First-principles data

zinc tin nitride (ZnSnN₂) (space group R3̄m, #166), on the lattice of ZnGeN2 by PBEsol (remark: doubtful) → directionally averaged hole effective mass (harmonic mean) 0.436 mₑ
Ti₂ZrPb₃O₉ (space group Pmm2, #25), +2% biaxial strain in the (100) plane, other dimensions held by r2SCAN (remark: doubtful) → directionally averaged hole effective mass (harmonic mean) 0.593 mₑ